| Crystal | Symmetry | Case | Functional | Remark | Result |
|---|---|---|---|---|---|
| diamond cubic Si | Fd-3m | pair made of a substitutional selenium atom and interstitial chlorine (Se$_\text{Si}$–Cl$_\text{i}$), spin state with total moment 0 μB for defect charge +1 and 1 μB for defect charge 0 | HSE06 | it has rearranged away from the named sites; depends on the cell's size; such barriers missed their lab check, and real ones can be far lower | Marcus-theory energy barrier to electron capture, initial charge +1 0.03 eV |
| bare (110)-oriented NiAl surface | - | ordered monolayer of the thiol C11H24S (R-SH → RS* + ½ H2, R = undecyl), grafting density 3.46 molecules/nm², 2 per simulation cell | optB88-vdW on rev-vdW-DF2 geometries | not checked against measurements; noisy by about 0.05 eV | work function of the unfunctionalized surface 4.88 eV |
| amorphous GeSe2 | - | reaction Ge-Se + H2O → Ge-OH + H-Se of one molecule with one Ge-Se bond, at one 2.41 Å bond picked for a low transition state, with the attacked Ge bonded to 4 Se, and the leaving Se to 2 Ge at an angle of 108° to the bond, with the molecule beside it, before it reacts | r2SCAN+rVV10 | a learned potential made the glass | attacked-Ge Bader charge 0.98 e; atoms-in-molecules (AIM) net charge of the leaving selenium -0.56 e; Bader charge q of the O from the incoming molecule -1.25 e; partial charge (Bader) on the transferred H 0.61 e |
| V_Si near the Si$_4$O$_5$N$_2$/Si(001) interface | - | d = 3.4 Å into Si from interface 1, 4 bonded Si neighbours | HSE06 | one site in one model | net spin moment, q = +2 0.00 Bohr magnetons; shortest Si-Si distance across the vacancy in charge state +2 2.94 angstrom |
| gaseous Gd(C5Me5)2(C6H8N) (C6H8N has SMILES Cc1ccc(C)[n-]1) | - | from the solid, SG P21/c, 4 formula units in the primitive cell, packing transferred from the Y analogue (hypothetical) | rev-vdW-DF2 | - | electric dipole moment 3.32 D; mean Gd-N bond length 2.307 angstrom; mean Gd-C bond length 2.688 angstrom |
| the reaction CH3CH(CH3)OH* → CH3CH(CH2)OH* + H* on Ru(0001) precovered with 2.9 PF3 per nm² | - | 1.02 nm² cell | optB88-vdW//rev-vdW-DF2 | the same calculation in rev-vdW-DF2 missed its lab check on clean surfaces' barriers | activation energy from the adsorbed reactant 0.70 eV; coverage-induced shift of the transition-state energy from its clean-surface value, both relative to the gas phase -0.27 eV |
| clean m-HfO$_2$(001) | - | intact adsorbed GaMe3, surface concentration Γ = 0.95 nm⁻² | r2SCAN on r2SCAN+rVV10 geometries | the surface is metastable, as it has a lower form | adsorption-induced vacuum level shift ΔE$_{vac}$ (relative to the surface without adsorbate) -0.28 eV |
| bare GaN(10-10) | - | ordered monolayer of the sulfonic acid C18H38O3S (R-SO3H → RSO3* + H*, R = octadecyl, H* on a surface anion) | BEEF-vdW on rev-vdW-DF2 geometries | this kind of calculation missed its lab check | packing density with the lowest energy per molecule among 2.43, 3.04 and 4.06 3.04 molecules/nm² |
| Ge(100)-(2×1), with one H on each dimer atom | - | etch step (*Ge)2(*GeH)Ge• + HCl(g) → (*Ge)2(*GeH)GeCl + H(g) (the dangling bond taking Cl from HCl), 1.28 nm² cell | r2SCAN+rVV10 | its k-points omit Γ, so the gap may be too wide | vacuum-aligned HOMO level of the starting slab -4.93 eV; lowest unoccupied level of the slab relative to the vacuum level before reaction -4.18 eV; highest occupied orbital energy ε$_{HOMO}$ of the slab relative to E$_{vac}$ (post-step, any volatile product removed) -5.22 eV |
| the reaction IrCl(CO)3* → IrCl(CO)2* + CO* on Ir(111) precovered with 21.3 B per nm² | - | 1.03 nm² cell | rev-vdW-DF2 | the barrier may be too high, as the path starts above the reactants' lowest state; the search may have missed a lower arrangement of the layer | iridium-carbon distance in the activated complex (bond being broken) 2.88 angstrom; magnitude of the imaginary frequency at the transition state in the rigid-slab approximation 71 1/cm; Bader charge on the adsorbate in the transition state (net) -0.09 e; ZPE correction to E$_a$,fwd -0.08 eV |
| the aqueous cleavage of the Ge-Ge bond of GeH2(OH)-GeH3 (a cluster model of germanium) by NH2O⁻ | - | 3 further explicit waters, etchant at 1 mol/L, associative path | ωB97M-V/C-PCM//B3LYP-D4 | this method missed its lab check | free energy of the pre-reaction complex with respect to the isolated reactants at 25 °C -3.8 kJ mol⁻¹; free-energy difference at 25 °C (first intermediate, an adduct, minus separated reactants) 3.7 kJ mol⁻¹; ΔG(TS2, Ge–Ge cleavage) vs. separated reactants at 25 °C 45.8 kJ mol⁻¹; ΔG of the second intermediate vs. separated reactants (bond broken, new group bound to the center, 25 °C) 35.0 kJ mol⁻¹; ΔG‡ for H transfer via TS3 measured from the separated reactants at 25 °C 60.0 kJ mol⁻¹; free energy of the product complex with respect to the isolated reactants at 25 °C 6.0 kJ mol⁻¹ |
| (101) face of α-cristobalite SiO$_2$, hydroxylated with 4.9 single silanols per nm², then loaded with 2.5 HCl per nm² | - | one impact of a neutral 25 eV Ar atom, incident along the normal, on a line that passes 1.64 Å from O 0.3 Å below the top and 1.97 Å from H at the top, slab at 0 K | r2SCAN+rVV10 on r2SCAN geometries | not checked against measurements; a longer run might end differently; one trajectory, not a mean | post-impact energy of the relaxed slab and all species leaving it, kinetic energy excluded, with respect to the original slab and the isolated projectile 1.26 eV |
| bare α-Al$_2$O$_3$(0001) slab | - | band of the Al-O stretch of O bonded to three Al and Hf (mixed with the Hf-O stretch of O bonded to Al and Hf; symmetric Hf-O stretch of O bonded to three Al and Hf; one mode per cell) at the reacting site after the step HfCl3* → HfCl2* + Cl* (earlier: HfCl4 dissociates at its bond to Cl), cell area 1.4 nm² | r2SCAN+rVV10 | not checked against measurements; other bonds also changed, which the equation doesn't show; the product may have lower forms | infrared band strength per cell for out-of-plane polarisation 23 km/mol |
| H$_3$PO$_4$ attack on a GeH(SiH$_3$)$_2$-OH cluster representing SiGe with Ge–O bond rupture in aqueous medium | - | extra explicit waters: 3, etchant: 1 M, mechanism: associative | PBE0-D3(BJ)/SMD//B3LYP-D4 | this method missed its lab check | Gibbs energy of activation at 25 °C taken as the largest increase from the reactants or any preceding minimum 41.9 kJ mol⁻¹; log10 of the per-bond transition state theory rate in s⁻¹ at 25 °C in 1 M etchant 5.5 |
| Rh(acac)(cod) adsorbed on Rh(111) precovered with 23.5 B per nm² | - | 1.57 nm² cell, acac: acetylacetonate, cod: 1,5-cyclooctadiene | r2SCAN+rVV10//rev-vdW-DF2 | the same calculation in rev-vdW-DF2 missed its lab check on clean surfaces; the surface itself rearranges; an adsorbed state may be short-lived; the layer has a lower arrangement that the search missed; the search may have missed a lower arrangement of the layer; the slab's lower magnetic state isn't used; it binds differently on the clean surface | adsorption energy difference from the bare surface (positive if weaker) 0.61 eV |
| AlI$_2$* + CuI* → AlI$_3$* + Cu* over Al/Cu-terminated η2-CuAl(001), axes labelled so that b < c < a | - | - | harmonic transition-state theory on RPBE//rev-vdW-DF2 | a lower path, on which other bonds change too, may exist | lg(k$_f$/s⁻¹) at 200 °C, site-normalised, unit coverages 3.3; lg(k$_f$/s⁻¹) at 300 °C, site-normalised, unit coverages 4.9; lg(k$_f$/s⁻¹) at 400 °C, site-normalised, unit coverages 6.0; log10 k$_b$ (s⁻¹ per site, unit coverages) at 300 °C 8.0 |
| Zr diffusion along the coincidence interface of Cu(111) with Ru(0001) | - | matched at 13:12 surface cells, rotated by 16.1°, Ru strained by -2.7% and -2.7% | PBEsol | the same calculation in r2SCAN missed its lab check; an idealized interface | segregation energy from the energetically most favorable site in bulk copper (negative if exothermic) -1.05 eV |
| the aqueous cleavage of the Si-O bond of Si(OSiH3)(OH)2-OSiH3 (a cluster model of SiO2) by HF2⁻ | - | 6 further explicit waters, etchant at 1 mol/L, associative path | LC-ωPBE-D3(BJ)/SMD//B3LYP-D4 | this method missed its lab check; the change with temperature is unreliable | log10 of the per-bond transition state theory rate in s⁻¹ at 80 °C in 1 M etchant 4.1 |
| amorphous In-Ga-Zn oxide (In:Ga:Zn = 10:1:1) | - | O atom (neighbours In at 2.07 Å (which has 4 O), In at 2.14 Å (5 O), In at 2.17 Å (5 O); 2.42 Å from the defect) at an O vacancy (charge 0; the missing O was bonded to 4 In; nearest metals In at 1.8 Å, In at 2.0 Å, In at 2.4 Å, In at 2.7 Å and In at 3.9 Å) | r2SCAN | not checked against measurements; a learned potential made the glass; with the core hole its sign may differ | O 1s binding energy shift in the initial-state approximation, relative to the O mean in the pristine film 0.28 eV; defect-induced initial-state shift in the O 1s binding energy of the same atom 0.39 eV |
| Mo | Im-3m | interstitial oxygen atom paired with a substitutional sulfur atom on the molybdenum site, 108-site supercell, pair distance 2.39 Å, no shared host neighbors, O coordinated to 5 Mo | RPBE on rescaled r2SCAN geometries | not checked against measurements; the interaction reaches far, so further shells and periodic images may matter | E$_{bind}$ (> 0 attractive, < 0 repulsive) 1.702 eV |
| TS1 (GaF$_2$(H$_2$O)-NHGa(OH)$_2$(H$_2$O) + HCl, Ga–N cleavage, GaN cluster model, aq.) | - | 3 further explicit waters, etchant at 1 mol/L, its parts already together, a path on which the metal first binds the new group; at this point: Ga-Cl forms | ωB97M-V/SMD//B3LYP-D4 | - | Wiberg bond index of the Ga–N bond to the leaving group 0.53; charge of the central Ga in Knizia's intrinsic atomic orbital scheme 1.34 e; charge of the departing N atom in the intrinsic atomic orbital basis -0.95 e; Wiberg bond order of the Ga–Cl bond being formed 0.27 |
| Cl elimination from adsorbed cyclo[CH(SiCl$_2$)CHCHCHCH] to cyclo[CH(SiCl)CHCHCHCH]* and Cl* on the C54-TiSi$_2$(131) surface terminated by both Si and Ti (axes a < b < c) | - | - | r2SCAN+rVV10//rev-vdW-DF2 | the same calculation in rev-vdW-DF2 missed its lab check; the saddle has no imaginary mode on a rigid slab; the barrier may be too low, as DFT didn't follow the whole path | activation energy from the adsorbed reactant 0.18 eV |
| amorphous indium-gallium oxide (1:2 In:Ga) | - | O atom (bonded to 1 In and 2 Ga; 3.53 Å from the defect) at an O vacancy holding one H (charge +1; as H on metal; the missing O was bonded to 1 In and 2 Ga; nearest metals Ga at 1.9 Å, In at 2.2 Å, Ga at 2.3 Å, Ga at 3.1 Å and Ga at 3.7 Å) | r2SCAN | such values missed their lab check; a learned potential made the glass | ¹⁷O NMR quadrupolar coupling parameter C_Q 5.69 MHz; electric-field-gradient (EFG) asymmetry η 0.15 |
| reaction Al(EtCp)Cl* → AlCl* + (EtCp)* on Al/Co-terminated CoAl(110) | - | - | harmonic transition-state theory on rev-vdW-DF2 | this method missed its lab check on barriers; an adsorbate's ring lies on the surface, and has nearly left its metal | base-10 logarithm of the forward reaction rate constant in s⁻¹ at 200 °C 7.5; base-10 logarithm of the forward reaction rate constant in s⁻¹ at 300 °C 8.5; base-10 logarithm of the forward reaction rate constant in s⁻¹ at 400 °C 9.2 |